With PBEsol+SOC, we obtain for a neutral vacant O site (Va_O) (site 3 of 8) in Na2Te3Mo3O16 [C2] (24-atom cell) a total spin moment ms of the cell of 0.004 Bohr magnetons, a largest single-site spin moment (m_max) of 0.722 Bohr magnetons and a maximum magnitude of the site-projected orbital moment of 0.068 Bohr magnetons. Calculations on the (100) surface of PdAu3In2 [C2/m] (5.9 Å film) with hybrid DFT (HSE06) yield a near-Fermi-level density of states (DOS, window half-width ≈ 0.2 eV) of 0.241 states/eV per atom. With DFT (PBEsol), we obtain for the (110) surface of Sr3Cu2Ge3 [Cmcm] (7.9 Å film) a near-Fermi-level density of states (DOS, window half-width ≈ 0.2 eV) of 0.810 states/eV per atom. Calculations on the (110) surface of pyrite-type lead(IV) oxide [Pa-3] (3.8 Å film) with DFT (PBEsol) yield a γ_surf of 0.7 J/m2. Calculations on K3Na3As2PH3 [R3] with PET-MAD-S 1.6 (machine-learned potential) yield an enthalpy of formation of -0.4 eV atom⁻¹. Calculations on CoNiCu3 [Cm] with DFT (r2SCAN) yield a longitudinal wave velocity of the polycrystalline aggregate of 5.504 km s⁻¹, a transverse sound velocity vt of the polycrystalline aggregate of 2.807 km s⁻¹ and a ΘD (elastic) of 419.6 K. With SevenNet-0 (machine-learned potential), we obtain for MnV2Co6Ge3 [Immm] (remark: doubtful: the reference from which the result counts may be unsound) a formation energy referenced to the Fm-3m phases of MnCo2Ge and VCo2Ge of 1.139 meV per atom. With r2SCAN+D3(BJ), we obtain for a neutral vacant W site (Va_W) in WMoSSe3 [R3m] (24-atom cell) (remark: doubtful: the moment doesn't fit the electron count, so bands are partly filled on this k-mesh) a total spin moment ms of the cell of 0.750 Bohr magnetons and a largest single-site spin moment (m_max) of 0.150 Bohr magnetons. With DFT (PBEsol), we obtain for a Gd dopant on a La site (Gd_La) (site 1 of 2) in alpha-La2W2O9 (1 in 4) a substitution energy of 0.6 eV. Calculations on Cs2NaYbCl6 [Fm-3m] with DFT-LDA yield a near-Fermi-level density of states (DOS, window half-width ≈ 0.4 eV) of 1.772 states/eV per atom. With hybrid DFT (HSE06), we obtain for the (10-10) surface of MnNi5 [P-62m] (14.8 Å film) (remark: doubtful) a work function Φ of 4.0 eV. Calculations on a neutral In interstitial in InAlS3 [P63/mmc] (30-atom cell) with hybrid DFT (HSE06) (remark: doubtful) yield a total spin moment ms of the cell of 0.500 Bohr magnetons and a largest single-site spin moment (m_max) of 0.053 Bohr magnetons. With HSEsol, we obtain for CoPTe [Pbca] a me* of 1.01 mₑ. With DFT (PBEsol), we obtain for a Sb dopant on a S site (Sb_S) (site 3 of 4) in Cd6ZnS4Se3 [R3m] (1 in 12) (remark: doubtful: it relaxed to a cell whose proportions differ from the given one's by over 8%) a substitution energy of 2.6 eV. Calculations on a neutral N interstitial (N_i) in Ta4Nb2C3 [P31m] (27-atom cell) with DFT (r2SCAN) yield a near-Fermi-level density of states (DOS, window half-width ≈ 0.4 eV) of 0.324 states/eV per atom. With DFT (PBEsol), we obtain for Hf6AlInP2 [Amm2] a near-Fermi-level density of states (DOS, window half-width ≈ 0.4 eV) of 0.638 states/eV per atom and a formation energy referenced to the Cmcm phases of Hf3AlP and Hf3InP of -3.644 meV per atom. Calculations on a Pb dopant on a Pd site (Pb_Pd) in TiPd2 [I4/mmm] (1 in 18) with hybrid DFT (HSE06) yield a near-Fermi-level density of states (DOS, window half-width ≈ 0.4 eV) of 0.353 states/eV per atom. Calculations on potassium hexachlorocadmate (K4CdCl6) [R-3c] with DD-RSH-CAM yield a calculated largest energy gap near the Fermi level of 7.838 eV and a calculated ε(lowest unoccupied) − ε(highest occupied) of 7.838 eV. Calculations on a Cd dopant on a Cu site (Cd_Cu) (next to 3 Ag, 3 Co and 6 Cu) in CoAg2Cu [P3m1] (8.33% Cd) with SOGGA (remark: doubtful: the cells may differ in a second way, such as a distortion that only some of them made, so their differences needn't come from the stated change) yield a near-Fermi-level density of states (DOS, window half-width ≈ 0.4 eV) of 0.633 states/eV per atom, a spin polarisation of the electronic states near the Fermi level of -49.12 % and a total spin moment ms of the cell of 21.21 Bohr magnetons. With MEAM (force field), we obtain for V2Pd3 [I4/mmm] an incompressibility of 215 GPa. With r2SCAN+rVV10, we obtain for WMn2 [Fd-3m] a near-Fermi-level density of states (DOS, window half-width ≈ 0.4 eV) of 1.182 states/eV per atom. Calculations on CuBiO3 [Pnma] with DFT (PBEsol) yield an enthalpy of formation of -0.9 eV atom⁻¹. With DFT (r2SCAN), we obtain for a neutral Mg vacancy in MgLaSn [P63/mmc] (36-atom cell, from the pure elements) a defect formation enthalpy ΔHf of 0.4 eV. With HSE06+D3, we obtain for a 2D form of InSbSTe2 [Pm] (1 layer) (remark: doubtful) an IP of 5.7 eV. With DFT (PBEsol), we obtain for the (010) surface of β-sodium gallate (7.2 Å film) a CBM depth below vacuum of 3.4 eV. With DFT (r2SCAN), we obtain for a Mn dopant on a Cu site (Mn_Cu) (next to 4 Ag and 8 Al) in AgCu3Al12 [Fmmm] (1 in 6) a unit cell dimension a of 5.583 Å, a b lattice parameter of 5.598 Å, a lattice parameter c of 30.91 Å, an average distance from the dopant site to its 12 nearest neighbors of 2.758 Å and a change in cell volume per atom of 0.525 %. With hybrid DFT (HSE06), we obtain for MgNi3 [P63/mmc] a net magnetic moment μ of 0.4 μB/atom. Calculations on the (110) surface of Sc5Co4Pd [P4/mmm] (8.7 Å film) with DFT (r2SCAN) yield a work function Φ of 3.9 eV. Calculations on the (100) surface of Mn2AlSi [I4/mmm] (5.6 Å film) with SOGGA yield a calculated bandgap energy of 0.0 eV. With DFT (PBEsol), we obtain for VCr5Pd2 [P-4m2] a near-Fermi-level density of states (DOS, window half-width ≈ 0.4 eV) of 1.373 states/eV per atom, a VRH shear modulus G of 69.72 GPa, a modulus of elasticity (Hill average) of 191.3 GPa, a largest normal-mode wavenumber at the simulation cell's Brillouin-zone center of 281.0 1/cm, a formation energy referenced to the Pm-3n phases of V3Pd and Cr3Pd of -2.189 meV per atom and a Voigt-Reuss-Hill Poisson ratio ν_VRH of 0.372. With hybrid DFT (HSE06), we obtain for neutral interstitial Sc (Sc_i) in Sc3ZnAl3Ge2 [P31m] (27-atom cell, from the pure elements) (remark: doubtful: it includes the strain energy of another functional's geometry) a defect formation enthalpy ΔHf of 3.7 eV. Calculations on Mg2NbIr [F-43m] with PET-OMat-S (machine-learned potential) yield a VRH shear modulus G of 56.81 GPa, a modulus of elasticity (Hill average) of 149.7 GPa, an elastic constant C11 of 185.0 GPa, an elastic constant C12 of 112.5 GPa, an elastic constant C44 of 76.77 GPa and a Voigt-Reuss-Hill Poisson ratio ν_VRH of 0.317.